* WAlO4 (Pmmm, orthorhombic): hybrid DFT (HSE06) (remark: doubtful: it includes the strain energy of another functional's geometry) formation energy from the elements -2.3 eV atom⁻¹
* SrRu2Ga2 (I4/mmm): DFT (LDA) formation energy from the elements -0.2 eV atom⁻¹
* In3GaNSb3 (Pm, monoclinic): PET-MAD-S 1.6 (machine-learned potential) formation energy from the elements 0.0 eV atom⁻¹
* ordered Cs0.25K0.25Na0.5MgAs (I4mm, tetragonal): DFT (r2SCAN) formation energy from the elements -0.8 eV atom⁻¹
* Ag2WBr6 (R-3, rhombohedral): rev-vdW-DF2 (remark: doubtful: a missing or small moment may come from starting with too little spin, or none) formation energy from the elements -0.5 eV atom⁻¹
* MoCo4Al5 (P4/mmm): LAK (remark: doubtful: it includes the strain energy of another functional's geometry) formation energy from the elements -0.3 eV atom⁻¹
* Lu2Co3NiSi4 (Ibam, orthorhombic), Ibam chemical order, 50% hetero-pairs: PET-OMat-S (machine-learned potential) formation energy from the elements -0.8 eV atom⁻¹
* Cs2CuCo3F12 (R-3m): PBE+U formation energy from the elements -2.4 eV atom⁻¹
* Cd2Sn5S7 (R3m, rhombohedral): hybrid DFT (HSE06) (remark: doubtful: it includes the strain energy of another functional's geometry) formation energy from the elements -0.3 eV atom⁻¹
* ordered CsCaP0.5As0.5 (I-4m2, tetragonal): DFT-PBEsol formation energy from the elements -0.8 eV atom⁻¹
* ordered AgAlSTe0.5Se0.5 (P1, triclinic), P1 chemical order, 50% hetero-pairs: PET-OMat-S (machine-learned potential) formation energy from the elements -0.5 eV atom⁻¹
* LuZn2Ga (Cmcm, orthorhombic): DFT-PBEsol formation energy from the elements -0.4 eV atom⁻¹
* Sr2CuMnO3Se (P4/nmm, tetragonal): DFT-PBEsol formation energy from the elements -2.0 eV atom⁻¹
* NiAgAl2 (Fm-3m, cubic): AM05 formation energy from the elements -0.3 eV atom⁻¹
* ordered K1.5Rb1.5H2F (C2, monoclinic): hybrid DFT (HSE06) formation energy from the elements -1.0 eV atom⁻¹
* BaTi2HfO6 (P4/mmm): SevenNet-0 (machine-learned potential) formation energy from the elements -2.8 eV atom⁻¹
* La4PdCuZn2 (P-6m2, hexagonal): rVV10 formation energy from the elements -0.3 eV atom⁻¹
* beta-NiAl: optB88-vdW (remark: doubtful: it includes the strain energy of another functional's geometry) formation energy from the elements -0.7 eV atom⁻¹ [experiment: formation enthalpy = -121 kJ/mol, or -0.629 eV/atom]
* ordered Hf0.75Zr0.25O2 (Cc, monoclinic): DFT (LDA) (remark: doubtful: it includes the strain energy of another functional's geometry) formation energy from the elements -4.0 eV atom⁻¹
* TaRu7 (Fm-3m, cubic): DFT-PBEsol formation energy from the elements 0.0 eV atom⁻¹
* In3Al3Sb4As2 (P3m1, trigonal): hybrid DFT (HSE06) (remark: doubtful: it includes the strain energy of another functional's geometry) formation energy from the elements -0.3 eV atom⁻¹
* Ca4AuO5 (I4/m): r2SCAN+D3(BJ) (remark: doubtful: it includes the strain energy of another functional's geometry) formation energy from the elements -2.6 eV atom⁻¹
* Sr4N2FI (R-3m): AM05 (remark: doubtful: it includes the strain energy of another functional's geometry) formation energy from the elements -1.8 eV atom⁻¹
* Nb3Os (P4/mmm, tetragonal): RPA@PBEsol (remark: doubtful: it includes the strain energy of another functional's geometry) formation energy from the elements -0.3 eV atom⁻¹